We ran DFT (PBEsol) on ordered NaCd₀.₅Zn₀.₅F₃ (space group #225) and found that its formation energy is -2.32 eV/atom.
When CdGe₂I₆ (space group #12) is calculated with vdW-DF-C09, the hole mass (harmonic mean over directions) is 0.878 m_e.
We ran DFT-LDA on CdIn₂GeSbAs₃ (space group #8) (uniaxial strain ∥ [010]: +1.5%) and found that its energy relative to the unstrained cell is 1.243 meV/atom and its uniaxial stress, positive in tension is 1.061 GPa.
We ran r2SCAN+D4 on CdAl4P4S (space group R3m) and found that its volume is 21.1 Å³/atom.
We ran DFT (PBEsol) on PtAu₂ (space group #12) and found that its density of states within about 0.2 eV of the Fermi level is 0.517 states/eV per atom.
When Co₅Pd (space group #164) (external pressure of 15 GPa) is calculated with r2SCAN meta-GGA, the lattice constant a is 2.500 Å, the lattice constant c is 12.10 Å, the density is 10.16 g/cm³, the mean distance to the nearest neighbour is 2.426 Å, the shortest distance from Co to its first shell of neighbours is 2.404 Å and the longest distance from Co to its first shell of neighbours is 2.601 Å.
We ran r2SCAN meta-GGA on Y₂PtAg (space group #225) and found that its electrons' mean free path at 300 K is 6.025 nm.
We ran evGW0@r2SCAN on ordered WSe₁.₅Te₀.₅ (space group #156) ((0001) plane strained biaxially by +1.5%) and found that its calculated smallest direct gap is 1.373 eV.
We ran r2SCAN meta-GGA on Ni₃RhAl₆ (space group #38) and found that its density of states within about 0.4 eV of the Fermi level is 0.332 states/eV per atom, its highest zone-centre vibration of the computed cell is 401.6 cm⁻¹ and its energy of mixing from Ni2Al3 and Rh2Al3 in the I4/mmm structure is 10.52 meV/atom.
When CdHgZn2Se4 (space group Cm) (-2% uniaxial strain along [100]) is calculated with HSE06 hybrid DFT, the volume is 25.9 Å³/atom.
When In₅AlP₃As₃ (space group #156) is calculated with r2SCAN meta-GGA (remark: without LO-TO splitting), the highest zone-center phonon is 367 cm-1.
We ran LAK on SnSiO4 (space group C2221) and found that its volume is 16.3 Å³/atom.
When RhAg (space group #164) (constrained to the RhPd lattice) is calculated with r2SCAN meta-GGA, the resistivity at 300 K is 8.7 μΩ cm.
We ran HISS on InGeSb (space group #198) and found that its calculated band gap is 0.00 eV.
When Rb₂NaRhF₆ (space group #225) is calculated with PET-OMAD-S (machine-learned potential), the shear modulus (Hill average) is 22.85 GPa, the Young's modulus (Hill average) is 58.12 GPa, the elastic constant C11 is 84.03 GPa, the elastic constant C12 is 21.60 GPa, the elastic constant C44 is 18.51 GPa and the Poisson's ratio (Hill average) is 0.272.
We ran HISS on LiPd2Si (space group Fm-3m) and found that its volume is 12.8 Å³/atom.